{"compound": "amorphous SiO2 with 4.1 OH per nm²", "system": "reaction OH* + tBuCOOH → O2CtBu* + H2O (tBuCOOH = pivalic acid), 1.45 nm² cell", "method": "ωB97M-V//r2SCAN+rVV10", "remark": "r2SCAN+rVV10 missed its lab check on barriers; one patch of a glass that a learned potential made; the saddle covers only part of the step; the slab has a lower form", "barrier height measured from the adsorbed state [eV]": 1.22, "ETS relative to the separated reactants [eV]": -0.08}
{"compound": "Si0.5Ge0.5(100)-(2×1), with one F on each dimer atom", "system": "etch step (*Si)2(*SiF)GeF + HF(g) → (*Si)(*SiF)GeF2 + *SiH (HF breaking the Ge-Si back bond), at a site where one Ge atom starts bonded to F at 1.74, Si at 2.40, Si at 2.41, Si at 2.46 Å, 1.22 nm² cell", "method": "r2SCAN+rVV10", "remark": "this method missed its lab check on barriers; one random arrangement of the alloy", "barrier height measured from the adsorbed state [eV]": 1.81, "transition state energy with respect to the separated reactants [eV]": 1.23, "barrier height for the reverse reaction [eV]": 1.27}
{"compound": "W (110), bare", "system": "reaction Mo(C6H6)2 → C12H11Mo* + H* (by C-H scission) at a full inhibitor layer of (dimethylamino)trimethylsilane (bound by SiMe3(NMe2) → SiC5H14N* + ½ H2; 2.0 per nm²), 1.48 nm² surface unit cell", "method": "r2SCAN+rVV10", "remark": "not checked against measurements; the inhibitors move aside, over an unknown barrier", "barrier height measured from the adsorbed state [eV]": 1.60}
{"compound": "Si(001)-(2×1):H with non-rebonded SB steps", "system": "reaction SiHCl3(g) + H* → SiHCl2* + HCl(g) (exchange with a surface group; the two bonds swap partners) at a surface Si atom at a step's edge, surface cell area 4.73 nm²", "method": "ωB97M-V//r2SCAN+rVV10 with a CCSD(T) cluster correction", "remark": "not checked against measurements", "ΔE‡ (from the adsorbed state) [eV]": 2.66, "ETS relative to separated reactants [eV]": 2.28, "reverse barrier from the adsorbed products [eV]": 1.75, "overall kinetic barrier for reaction and desorption (largest cumulative climb between any state and a later one) [eV]": 2.66}
{"compound": "amorphous TiO₂ surface with an OH density of 4.1 nm⁻²", "system": "reaction O-H* + Mo(NtBu)2(NMe2)2 → O-Mo(NtBu)(NHtBu)(NMe2)2* (Mo(NtBu)2(NMe2)2 = bis(tert-butylimido)bis(dimethylamido)molybdenum), 1.46 nm² surface unit cell", "method": "optB88-vdW//r2SCAN+rVV10", "remark": "r2SCAN+rVV10 missed its lab check on barriers; one patch of a glass that a learned potential made", "barrier height measured from the adsorbed state [eV]": 0.24, "ETS relative to the separated reactants [eV]": -1.58}
{"compound": "amorphous HfO₂ surface with an OH density of 6.7 nm⁻²", "system": "reaction Hf(NEtMe)4 → HfC12H32N4(H)* (in which the surface's O-H bond parts, with what it took from the surface in brackets; Hf(NEtMe)4 = tetrakis(ethylmethylamido)hafnium) at a full inhibitor layer of (dimethylamino)trimethylsilane (bound by SiMe3(NMe2) + H* → SiC3H9* + C2H7N; 2.5 per nm²), less one molecule per cell,, 1.19 nm² surface unit cell", "method": "rev-vdW-DF2//r2SCAN+rVV10", "remark": "not checked against measurements; crowded by its periodic images; one patch of a glass that a learned potential made", "barrier height measured from the adsorbed state [eV]": 0.74}
{"compound": "bare TiN(100)", "system": "reaction H2 → H* + H* (on the surface's metal atoms), 1.16 nm² cell", "method": "RPBE//r2SCAN+rVV10", "remark": "r2SCAN+rVV10 missed its lab check on barriers; its electronic state is in doubt", "barrier height measured from the adsorbed state [eV]": 1.30}
{"compound": "bare Rh(111)", "system": "reaction MoCl5 → MoCl4* + Cl* (dissociative adsorption), 0.99 nm² cell", "method": "r2SCAN+rVV10", "remark": "this method missed its lab check on barriers; r2SCAN+rVV10's magnetism here may be an artefact", "ΔE‡ (from the adsorbed state) [eV]": 0.16, "ETS relative to separated reactants [eV]": -4.93, "reverse activation barrier Ea(rev) [eV]": 0.34}
{"compound": "AlN(0001) with every outermost Al atom capped, 75% by NH₂ and 25% by NH₃", "system": "reaction AcOH → C2H3O2* + H* (AcOH = acetic acid), 1.00 nm² surface unit cell", "method": "rev-vdW-DF2//r2SCAN+rVV10", "remark": "r2SCAN+rVV10 missed its lab check on barriers; the polar slab has an unscreened field", "barrier height measured from the adsorbed state [eV]": 0.01, "ETS relative to the separated reactants [eV]": -0.53}
{"compound": "4H-SiC(0001), with one H on each top Si atom", "system": "etch step (*C)3SiH + HCl(g) → (*C)2SiHCl + *CH (HCl breaking the Si-C back bond), 0.98 nm² cell", "method": "RPBE//r2SCAN+rVV10", "remark": "r2SCAN+rVV10 missed its lab check on barriers; on the hexagonally stacked one of this polytype's two terraces", "barrier height ΔE‡ above the adsorbed pre-reaction complex [eV]": 2.97, "TS energy relative to isolated reactants [eV]": 3.01, "backward barrier [eV]": 1.29, "ΔE‡_overall (maximum of Ej − Ei with state j after state i) [eV]": 3.01}
{"compound": "clean In0.5Ga0.5P(110)", "system": "reaction PH3(g) → PH2* + H* (dissociative adsorption; PH2 goes to the Ga atom and H to the P atom) at two bonded surface atoms (bare Ga and bare P), 1.36 nm² cell", "method": "r2SCAN+rVV10", "remark": "this method missed its lab check on barriers; one random arrangement of the alloy", "ΔE‡ (from the adsorbed state) [eV]": 1.19, "ETS relative to separated reactants [eV]": 0.39, "reverse activation barrier Ea(rev) [eV]": 1.19}
{"compound": "Nb(110) at a terrace loading of 4.9 Cl/nm²", "system": "etch step *NbOCl + *Cl → NbOCl2(g) (the Nb is an adatom, and takes Cl from the terrace), surface unit cell of 1.23 nm²", "method": "r2SCAN+rVV10", "remark": "not checked against measurements; the saddle may be that of another motion", "energy barrier [eV]": 0.70, "reverse barrier from the adsorbed products [eV]": 0.28}
{"compound": "amorphous Ta₂O₅ surface with an OH density of 4.7 nm⁻²", "system": "reaction MoCl5 → MoCl4* + Cl* at a full inhibitor layer of aniline (bound by aniline + OH* → C6H6N* + H2O; 3.9 per nm²), less one molecule per cell,, 1.27 nm² surface unit cell", "method": "optB88-vdW//r2SCAN+rVV10", "remark": "not checked against measurements; an unconfirmed saddle; one patch of a glass that a learned potential made; the adsorbed precursor is ionized, so this holds only at about one per cell; the slab has a lower form", "barrier height measured from the adsorbed state [eV]": 0.71}
{"compound": "bare Ir(111) facet", "system": "reaction Cl* + H* → HCl (ligand's removal by adsorbed hydrogen; following HCl → Cl* + H*), surface cell area 1.02 nm²", "method": "r2SCAN+rVV10", "remark": "not checked against measurements", "activation energy Ea [eV]": 1.25, "reverse barrier from the adsorbed products [eV]": 0.04, "overall kinetic barrier for reaction and desorption (largest cumulative climb between any state and a later one) [eV]": 1.55}
{"compound": "bare C54-TiSi₂(001) slab", "system": "reaction MoO2Cl2 → MoO2Cl2* (between the inhibitors) at a full inhibitor layer of pyridine (bound by pyridine → C5H4N* + H*; 3.8 per nm²), 1.57 nm² surface unit cell", "method": "optB88-vdW//r2SCAN+rVV10", "remark": "not checked against measurements; a lower path may exist; the adsorbed precursor is ionized, so this holds only at about one per cell; the slab has a lower form; the top may be a constrained point on the way into the layer", "barrier height measured from the adsorbed state [eV]": 0.27}
{"compound": "clean Ge(111)-2×2 adatom surface", "system": "reaction GeH4(g) → GeH3* + H* (dissociative adsorption; GeH3 goes to the Ge rest atom and H to the Ge adatom) at an adatom and the nearest rest atom (bare Ge and bare Ge), surface cell area 1.66 nm²", "method": "r2SCAN+rVV10", "remark": "this method missed its lab check on barriers", "ΔE‡ (from the adsorbed state) [eV]": 0.81, "ETS relative to separated reactants [eV]": 0.54, "reverse activation barrier Ea(rev) [eV]": 1.58, "overall barrier height, largest energy difference between any state and a later, higher one [eV]": 0.81}
{"compound": "clean Ge(001)-2×1", "system": "reaction P (adatom) + Ge (top layer) → P (top layer) + Ge (adatom) (an adatom's exchange into the top layer), 2.56 nm² cell", "method": "HSE06-D3(BJ)//r2SCAN+rVV10", "remark": "not checked against measurements; its electronic state is in doubt", "activation energy Ea [eV]": 0.55, "reverse activation barrier Ea(rev) [eV]": 0.61}
{"compound": "Mo(110) with 0.9 O per nm² on its terrace", "system": "etch step *MoO + *O → MoO2(g) (the Mo is an adatom, and takes O from the terrace), 1.12 nm² cell", "method": "r2SCAN+rVV10", "remark": "not checked against measurements; a higher saddle may lie on the way; other bonds change too", "energy barrier [eV]": 0.52, "reverse barrier from the adsorbed products [eV]": 0.40}
{"compound": "bare WC(0001), ending in W", "system": "reaction Hf(NMe2)4 → Hf(NMe2)3* + NMe2* (Hf(NMe2)4 = tetrakis(dimethylamido)hafnium), 0.88 nm² surface unit cell", "method": "rev-vdW-DF2//r2SCAN+rVV10", "remark": "r2SCAN+rVV10 missed its lab check on barriers; crowded by its periodic images", "barrier height measured from the adsorbed state [eV]": 0.97, "ETS relative to the separated reactants [eV]": -2.62}
{"compound": "clean GaN(101̄0) surface", "system": "etch step CH2F2(g) → CH2F (on 1 N) + F (on 1 Ga) (CH2F2 breaking its C-F bond), 0.99 nm² supercell", "method": "r2SCAN+rVV10", "remark": "not checked against measurements", "barrier height ΔE‡ above the adsorbed pre-reaction complex [eV]": 1.40, "TS energy relative to isolated reactants [eV]": 0.68, "backward barrier [eV]": 3.39, "ΔE‡_overall (maximum of Ej − Ei with state j after state i) [eV]": 1.40}
{"compound": "fluorinated β-Ga2O3(010), with 11.6 F per nm²", "system": "ligand transfer F* + AlCl2(CH3) → Cl* + AlFCl(CH3), which hands Cl to a top Ga atom (originally bonded to 3 F and 2 O), 1.37 nm² cell", "method": "r2SCAN+rVV10", "remark": "this method missed its lab check on barriers; a higher saddle may lie on the way; a lower path may exist; the surface is metastable, as it has a lower form", "barrier height measured from the adsorbed state [eV]": 0.71, "transition state energy with respect to the separated reactants [eV]": -1.91, "reverse barrier from the adsorbed products [eV]": 0.77, "overall barrier height with desorption, max(Ej − Ei) for state j after state i [eV]": 2.05}
{"compound": "hydroxylated monoclinic ZrO2(-111), with 4.5 bridging OH per nm², carrying the product of Mo(CO)6 → Mo(CO)5* + CO", "system": "reaction Mo(CO)5* + H2 → Mo(CO)4(H2)* + CO, 1.33 nm² surface unit cell", "method": "r2SCAN+rVV10", "remark": "not checked against measurements; the ligand could probably leave far faster unaided", "barrier height measured from the adsorbed state [eV]": 1.18, "ETS relative to the separated reactants [eV]": 0.97}
{"compound": "a-Si₃N₄ with 4.3 NH₂/nm² and 4.3 NH/nm²", "system": "reaction AlH3(NMe3) → AlH3* + NMe3 (AlH3(NMe3) = trihydrido(trimethylamine)aluminium), 1.16 nm² surface unit cell", "method": "r2SCAN+rVV10", "remark": "this method missed its lab check on barriers; its edge-sharing tetrahedra may be unusually reactive; one patch of a glass that a learned potential made; the saddle may be that of another motion; the slab has a lower form", "barrier height measured from the adsorbed state [eV]": 0.44, "ETS relative to the separated reactants [eV]": -0.66}
{"compound": "amorphous TiSi₂O₆ network", "system": "reaction Ti-O + H2O → Ti-OH + H-O of one molecule with one Ti-O bond, attack on the Ti of an TiO4 unit at one 1.75 Å bond chosen for a low saddle point, leaving O shared by 2 Ti with a bridging angle of 99°", "method": "rev-vdW-DF2 on r2SCAN+rVV10 geometries", "remark": "barely checked against measurements; a learned potential made the glass; other bonds change too; probably about 0.2 eV too low, to judge by coupled cluster on molecules; the search is unsure in glasses with a metal; the attacked bond doesn't fully break", "activation barrier ΔE‡ referenced to the molecule's most stable precursor state at the bond [eV]": 1.02}